First-principles data

Q: What does r²SCAN give for Y2Co3Ga in P6_3/mmc, hexagonal?
A: The Fermi-level DOS projected onto Y 4d orbitals (per eV per Y atom) is 0.33, the Fermi-level DOS projected onto Co 3d orbitals (per eV per Co atom) is 0.52, the Fermi-level DOS projected onto Ga 4s orbitals (per eV per Ga atom) is 0.010 and the Fermi-level DOS projected onto Ga 4p orbitals (per eV per Ga atom) is 0.41.

Task: estimate the r²SCAN result for BaCa2Pt in Cmcm, orthorhombic.
Answer: Fermi-level DOS projected onto Ba 5d orbitals (per eV per Ba atom) 0.76, Fermi-level DOS projected onto Ca 3d orbitals (per eV per Ca atom) 0.30 and Fermi-level DOS projected onto Pt 5d orbitals (per eV per Pt atom) 0.068